non-crystalline InGaZnO₄, O atom (bonded to 1 In, 1 Ga and 2 Zn; 3.91 Å from the defect) at interstitial H (charge +1; as a hydroxyl; nearest metals Zn at 2.2 Å, Zn at 2.4 Å, Zn at 2.7 Å, In at 2.7 Å and In at 2.9 Å) | r2SCAN (remark: such values missed their lab check; a learned potential made the glass) | quadrupole coupling C_Q of ¹⁷O -1.31 MHz | field-gradient asymmetry η 0.86